Calculated properties

At the MACE-MPA-0 (machine-learned potential) level, orthorhombic ordered Ba₀.₅Sr₀.₅Zr₀.₅Ti₀.₅O₃ (space group No. 25) (+4.5% biaxial strain parallel to (001), zero out-of-plane strain) shows a strain energy Es of 55.20 meV atom⁻¹ and a direction-averaged in-plane stress σip (positive for tension) of 12.35 GPa.

According to r²SCAN, orthorhombic YSc₂InN₄ (space group No. 25) ((001) biaxial strain, ε = -2%) has an atomic volume of 12.2 Å3/atom.